chalcopyrite silver indium disulfide (I$\bar{4}$2d, no. 122) | r2SCAN meta-GGA | ω$_{LO}$,max 344 cm⁻¹
P2O5 (Fdd2) | r2SCAN meta-GGA (remark: without LO-TO splitting) | highest optical phonon frequency at Γ 1362 cm⁻¹